Calculations on an O atom (bonded to 1 Zn at 1.90 Å, 1 Mg at 1.96 Å and 1 In at 2.07 Å; bonded to the added Mg; 2.1 Å into the amorphous InGaZnO4 from the interface) at Mg on Ga's site with added H (charge 0; 3.3 Å into the amorphous InGaZnO4 from the interface) in a stack of amorphous SiO2 on amorphous InGaZnO4 (model 2) with r²SCAN ΔSCF on HSE06 geometries (remark: atoms' shifts narrowly missed their lab check; one small model of the interface) yield an O 1s core-level shift with respect to the mean binding energy in the interior of a-InGaZnO₄ without the defect of -0.54 eV.
With r²SCAN, we obtain for a Zn atom (bonded to 4 O; 3.91 Å from the defect) at an O vacancy with one H 2.6 Å away (charge -1; as H on metal; the missing O was bonded to 3 In and 1 Zn; the metals nearest to the vacant site are In at 1.8 Å, Zn at 2.3 Å, In at 2.3 Å, In at 2.6 Å and Zn at 2.8 Å) in amorphous In-Ga-Zn oxide (In:Ga:Zn = 2:1:3) (remark: not checked against measurements; a learned potential made the glass; it may ionize in a larger cell; metals trap two of the electrons, and in HSE06 such forms are almost never as stable as charge +1; without the cell's charged background, about 0.2 eV higher per unit of positive charge; with the core hole its sign may differ) an initial-state Zn 1s core-level shift (CLS) from the mean Zn binding energy in the defect-free film of -0.17 eV and an initial-state Zn 1s core-level binding energy shift relative to the same atom in the defect-free structure of -0.08 eV.
Calculations on the recoil ejection of TiCl from the surface of chlorinated rutile TiO2(110), with 2.6 terminal Cl and 2.6 bridging Cl per nm² (kick along the outward normal to the group TiCl as a whole, which has 5 Ti-O bonds to the surface and whose Ti lies 2.21 Å below the highest atom, 1.15 nm² cell at 0 K) with RPBE on r²SCAN geometries (remark: not checked against measurements) yield a frozen-geometry removal energy E_rem of neutral TiCl of 14.57 eV.
Calculations on the band of the Si-O stretch of OH bonded to Si (mixed with the motion of the slab's own bonds; 4 modes per cell) at the reacting site before the step Mg-O-H* + HfCl4 → Mg-O-HfCl3* + HCl (earlier: MgCp2 binds at O-H and loses Cp as CpH, then H2O replaces the grafted group's Cp with OH, releasing CpH) on α-cristobalite SiO₂(101) slab bearing 4.9 single silanols (≡Si-OH) per square nanometer of surface (1.6 nm² cell) with PBEsol (remark: not checked against measurements; other bonds also changed, which the equation doesn't show; rough, from few k-points) yield an IR band intensity per simulation cell (sum over both field directions parallel to the surface) of 550 km/mol.
Calculations on a C atom (bonded to 3 H and Si; one of 3 alike) of intact adsorbed SiMe3(NMe2) on bare monoclinic-phase HfO₂ (001) substrate (coverage 0.95 per nm²) with r²SCAN on r²SCAN+rVV10 geometries (remark: the surface is metastable, as it has a lower form; a bond of the surface opens) yield a Bader effective charge of carbon in the ground state of -0.67 e, a q_Bader(C) with the core hole (hole charge included) of -1.43 e, a Bader electron gain ΔN of the adsorbate in response to core ionization (overestimates the transferred charge) of 0.11 and a spread of initial-state C 1s binding-energy shifts over like sites (maximum minus minimum) of 0.16 eV.
Calculations on the etch step (*Ge)2(*GeH)Ge(SH) + H2O(g) + H2O(g) → (*Ge)2(*GeH)Ge(OH) + H2O(g) + H2S(g) (H2O replacing SH, with a second H2O as the proton's relay) on Ge(100)-(2×1) with mixed SH/H termination, one SH and one H on every dimer, all SH on a common side of the row (at a site where one Ge atom starts bonded to S at 2.26, Ge at 2.45, Ge at 2.46, Ge at 2.50 Å, 1.28 nm² cell) with r²SCAN+rVV10 (remark: not checked against measurements) yield a co-adsorption energy of both molecules before reaction (negative if bound) of -1.07 eV, an overall reaction energy, separated reactants to separated products of 0.46 eV, an energy of the separated products relative to the separated reactants, at the most favourable site found of 0.40 eV, an energy of the adsorbed products relative to the separated reactants, before desorption of 0.18 eV and a total desorption energy of both gaseous products of 0.28 eV.
Calculations on P on Si's site near the interface of SiO2 on Si(001) (model 3) (1.5 Å into the amorphous SiO2 from interface 2, at a site bonded to 4 O) with HSE06 (remark: one site in one model; one charge is only metastable; includes a wider rearrangement of the stack; not converged with the cell's size; this method missed its lab check; includes rebonding) yield a ΔQ (+1/-1) of 15.5 amu^½ Å.
With harmonic transition-state theory on RPBE//rev-vdW-DF2, we obtain for N₂H₄* → NH₂NH* + H* on EtCp-precovered Ir(211) (1.6 EtCp/nm²) (1.82 nm² cell) (remark: any barrier to entering the layer is left out) a log10 of the reactive uptake coefficient at 300 °C, excluding site blocking by the layer of -2.8.
Calculations on the band of the Hf-O stretch of O bonded to Hf and two Zn (mixed with the symmetric Zn-O stretch of O bonded to Hf and two Zn; one mode per cell) at the reacting site after the step O-H* + O-HfCl3* → (O)2HfCl2* + HCl (earlier: HfCl4 binds at O-H and loses Cl as HCl) on a-InGaZnO₄ terminated by OH at an areal density of 6.9 nm⁻² (1.2 nm² cell) with r²SCAN+rVV10 (remark: one small patch, and a learned potential made the glass; the product may have lower forms) yield a mean bond distance of the stretching bonds of 1.934 Å, a bond-parallel Cartesian force constant k_∥ between the two bonded atoms of 21.4 eV/Å² and a contribution of the assigned motion to the band of 67 %.
With r²SCAN, we obtain for C on O's site in MgO (Fm-3m) a minimum C–O interatomic distance in charge state +6 of 1.40 Å and a displacement of C from the lattice site in charge state +6 of 1.76 Å.
With RPBE on r²SCAN geometries, we obtain for one impact of a neutral 25 eV Ne atom on bare Si(100)-p(2×2) surface with asymmetric dimers (incident along the normal, aimed at a point 0.1 Å from the highest Si atom, on a line that passes 0.10 Å from Si at the top and 1.82 Å from Si 1.4 Å below the top, slab at 0 K, at the moment of the greatest force on the projectile) (remark: not checked against measurements; one trajectory, not a mean) a P.E. w.r.t. the resting slab and a non-interacting projectile of 14.76 eV.
With r²SCAN+rVV10, we obtain for the reaction N-H* + Mn(EtCp)2 → N-Mn(EtCp)* + EtCpH (first ligand exchange) on β-Si₃N₄(0001) surface with 6.0 NH₂/nm² and 6.0 NH/nm² (1.50 nm² cell) (remark: not checked against measurements) a desorption energy E_des (gaseous product) of 0.31 eV.
With PBEsol on HSE06 geometries, we obtain for a Si dangling bond (backed by two Si and one O) (charge 0; spin moment 1 μB; 0.6 Å into the Si from the Si/SiO2 interface at the channel's upper face; nearest its centre are Si at 0.0 Å, O at 1.6 Å and Si at 2.3 Å) in a stack of Al₂O₃-on-SiO₂ dielectric stack on the (001) surface of silicon (remark: atoms' shifts narrowly missed their lab check; one small model of the interface) an initial-state Si 2p XPS shift produced by the defect at a single atomic site 0.0 Å from its center of 0.13 eV, an initial-state O 1s XPS shift produced by the defect at a single atomic site 1.6 Å from its center of 0.11 eV, a mean initial-state Si 2p core-level shift (CLS) in binding energy due to the defect for 2 atoms at 2.3 Å from its centre of 0.06 eV, an initial-state Si 2p XPS shift produced by the defect at a single atomic site 3.2 Å from its center of 0.04 eV, an initial-state O 1s XPS shift produced by the defect at a single atomic site 3.5 Å from its center of 0.01 eV and a mean initial-state Si 2p core-level shift (CLS) in binding energy due to the defect for 2 atoms at 3.7 Å from its centre of 0.01 eV.
Calculations on a single adatom of Co on Cu(111) with one quarter of its top-layer sites taken by Sb with r²SCAN+rVV10 (remark: not checked against measurements; the added element's arrangement is assumed) yield an adatom migration barrier for hopping in the most favourable direction of 0.319 eV.
Calculations on a Si–C defect pair (SiZr–CO) in monoclinic ZrO₂ (P2₁/c) (in its lowest form at each charge) with DD-r²SCAN (remark: not checked against measurements) yield a minimum eigenvalue of the elastic dipole tensor P(q = -2), electron chemical potential at the VBM (positive for a defect that expands the host) of 0.8 eV, an intermediate principal value of the elastic dipole tensor (positive = expansive) for charge state -2, Fermi level at the VBM of 14.1 eV and a P_1 in the -2 charge state for E_F = E_v (elastic dipole principal values ordered P_1 ≥ P_2 ≥ P_3, positive for dilatation of the crystal) of 17.3 eV.
Calculations on an O atom (bonded to 2 In, 1 Ga and 1 Zn at 2.00 to 2.24 Å) in amorphous multicomponent oxide with In, Ga and Zn cations in a mole ratio of 4:1:1 (defect-free, quenched sample 6) with r²SCAN (remark: such values missed their lab check; a learned potential made the glass) yield an oxygen-17 quadrupolar coupling C_Q of -3.19 MHz and a η_Q of 0.57.
Calculations on a C atom (bonded to 3 H and N, and to W of the surface) of intact adsorbed Ta(NMe2)5 on adsorbate-free W (110) facet (coverage 0.88 per nm²) with r²SCAN ΔSCF on r²SCAN+rVV10 geometries (remark: its lab check passed, but had no case like this; partly dissociated, with a bond stretched by over 18%; at best metastable, as a reacted form is lower) yield an E_B(C 1s) (E_F = 0, calibrated to one experimental line) of 285.28 eV.
With HSE06-D3(BJ)//r²SCAN+rVV10, we obtain for the etch step PF3(g) → F (on 1 In) + PF2 (on 1 As) (PF3 breaking its P-F bond) on clean InAs(110) (1.57 nm² cell) (remark: its k-points omit Γ, so the gap may be too wide; the saddle may be that of another motion) a calculated E_g of the thin slab at the TS, surface states included of 2.00 eV.
Calculations on cadmium-doped wurtzite ZnO (8.33% of cation sites) ((0001) film at -2% biaxial strain, one quasi-random Zn44Cd4O48 cell) with PBEsol (remark: not checked against measurements; the gap is narrow, which makes responses unsure) yield an ε_⊥^S (static, E ⊥ c) of 10.36 and a static dielectric tensor component ε_33 at fixed strain of 11.02.
Calculations on one F atom on free-standing graphene with a Stone-Wales defect with HSE06-D3(BJ) on r²SCAN+rVV10 geometries (remark: r2SCAN+rVV10 missed the one such barrier measured; bonds of the sheet break open; the atom probably desorbs more easily than it passes; partly strain, at r2SCAN+rVV10's lattice constant) yield a permeation barrier across the sheet relative to the landing site of 5.70 eV.
With PBEsol ΔSCF on r²SCAN+rVV10 geometries, we obtain for an F atom (bonded to Si, and to Ga of the surface; F-Si 1.92 Å, F-surface Ga 1.92 Å) of intact adsorbed SiF4 on pristine GaN(101̄0) (coverage 1.01 per nm²) (remark: its lab check passed, but had no case like this; partly dissociated, with a bond stretched by over 18%) a F 1s core-level binding energy (CLBE, from the surface's pre-adsorption vacuum level, aligned to one measured peak) of 690.59 eV.
With PBEsol ΔSCF on r²SCAN+rVV10 geometries, we obtain for a surface Al atom (bonded to 6 Ru and 3 Al, and to Ru of the adsorbate; 0.2 Å below the adsorbate-free surface's top heavy atom; one of 2 alike) beside intact adsorbed (benzene)(1,3-cyclohexadiene)ruthenium on pristine RuAl(110) (coverage 1.00 per nm²) (remark: its lab check passed, but had no case like this; partly dissociated, with a bond stretched by over 18%; its calibration, in a metal, may not carry over; at best metastable, as a reacted form is lower) an E_B(Al 2p3/2) (E_F = 0, calibrated to one experimental line) of 71.59 eV.
Calculations on the band of the O-H stretch of weakly hydrogen-bonded OH bonded to two Al (2 modes per cell) at the reacting site before the step O-H* + O-HfCl3* → (O)2HfCl2* + HCl (earlier: HfCl4 binds at O-H and loses Cl as HCl) on OH-terminated α-Al₂O₃(0001) with 15.3 bridging OH nm⁻² (1.4 nm² cell) with PBEsol yield a mean bond distance of the stretching bonds of 0.978 Å.
With DD-r²SCAN, we obtain for a vacancy–P defect pair (VGe–PGe) in zinc blende Si₀.₅Ge₀.₅ (F4̄3m) (an ordered alloy, net spin 1 μB at charge 0 and 0 μB at charge -1) (remark: the same atoms are lower as another defect; it has rearranged away from the named sites; a lower electronic state was found; other motions may carry the capture; one vibration describes it poorly; from an extrapolated curve; such barriers missed their lab check, and real ones can be far lower) a ΔE_b for e⁻ capture (Marcus), initial charge state 0 of 0.11 eV.
Calculations on a Ga atom (bonded to 4 O; 3.21 Å from the defect) at interstitial H (charge +1; as a hydroxyl; nearest metals Ga at 2.4 Å, Ga at 2.5 Å, Ga at 3.2 Å, Ga at 3.2 Å and In at 3.5 Å) in amorphous multicomponent oxide with In, Ga and Zn cations in a mole ratio of 2:3:1 with HSE06 on r²SCAN geometries (remark: such values missed their lab check; a learned potential made the glass; includes a lasting rearrangement of the glass) yield a NQCC C_Q for Ga-71 of 24.7 MHz.
With r²SCAN, we obtain for a Ga atom (bonded to 5 O; 3.93 Å from the defect) at interstitial H (charge -1; as a hydroxyl; nearest metals Ga at 2.4 Å, Ga at 2.5 Å, Ga at 2.8 Å, In at 2.9 Å and In at 3.2 Å) in a-InGaO (In:Ga = 1:2) (remark: such values missed their lab check; a learned potential made the glass; metals trap two of the electrons, and in HSE06 such forms are almost never as stable as charge +1; includes a lasting rearrangement of the glass) a NQCC C_Q for Ga-71 of 9.8 MHz and a η_Q of 0.76.
With r²SCAN, we obtain for a Ti–N defect pair (TiHf–NO) in HfSiO₄ (I4₁/amd) (in its lowest form at each charge) (remark: its two charges lie on unlike sites or axes; not checked against measurements) a transition level ε(0/+) measured from the VBM of 0.78 eV, a pressure coefficient of the (+1/0) charge transition level with respect to the valence band edge of -5 meV/GPa and a linear pressure coefficient of E_CBM − ε(+1/0) of 30 meV/GPa.
With r²SCAN, we obtain for a single interstitial Ni atom in a-Y₂Si₂O₇ (charge 0, mean over cells) (remark: not checked against measurements; a learned potential made the glass; may be too low, as a lower state was found) an E_m for migration 10 Å away from the lowest-energy site of 1.75 eV.
With HISS, we obtain for Cr on La's site in hexagonal La2O3 (P-3m1) (net spin 3 μB at charge 0 and 4 μB at charge -1) (remark: the host also self-traps holes; such values missed their lab check) a vertical optical emission energy, defect to valence band, charge -1 before capture of 1.49 eV and a vertical photoionisation energy for hole release from charge state 0 of 5.39 eV.
With RPBE//r²SCAN+rVV10, we obtain for the reaction S(g) → S(surface) on initially bare Ru(10-10), after adsorbing 17.4 S per nm² (0.92 nm² cell) (remark: r2SCAN+rVV10 missed its lab check; a rebuilt layer, which a real surface needn't reach; r2SCAN+rVV10's magnetism here may be an artefact) a mean differential reaction energy over the range from zero to this coverage of -3.82 eV.
Calculations on a Zn atom (with a share of the trapped electrons; neighbours O at 1.91 and 1.91 Å; nearest metal Ga at 2.45 Å; 1.52 Å from the defect) at an O vacancy (charge 0; the missing O was bonded to 1 Ga and 3 Zn; nearest metals Zn at 1.5 Å, Ga at 1.6 Å, Zn at 2.0 Å, Zn at 2.7 Å and Zn at 3.5 Å) in amorphous In-Ga-Zn oxide (In:Ga:Zn = 1:3:6) with r²SCAN (remark: such values missed their lab check; a learned potential made the glass) yield an electric quadrupole interaction constant C_Q(⁶⁷Zn) of 50.0 MHz and a η_Q of 0.28.
With ωB97M-V/SMD//B3LYP-D4, we obtain for the second transition state in the aqueous cleavage of the Si-H bond of Si(SiH3)(OH)2-H (a cluster model of silicon) by OH⁻ with N(CH3)4⁺ (3 further explicit waters, etchant at 1 mol/L, its parts already together, associative path; at this point: Si-H breaks and H transfer) a Si-H WBO (bond to leaving group) of 0.18, an intrinsic atomic orbital (IAO) charge on the Si center of 1.46 e and an IAO atomic charge on the departing H atom of -0.54 e.